Computed values

Crystal	Space group	System	Method	Remark	Result
(11-20)-oriented CuGaOS surface	P3m1	6.9 Å thick film	PBEsol+D3(BJ)	doubtful	E_vac − E_F 4.91 eV
Fe2Co	-	(001)-oriented slab, film thickness ~12 Å, {110}-oriented with respect to the parent cubic axes	DFT (PBEsol)	-	density of states N(E) averaged over approximately E_F ± 0.2 eV 0.772 states/eV per atom; spin polarisation of the electronic states near the Fermi level -56.19 %; largest atomic spin magnetic moment 2.765 μ_B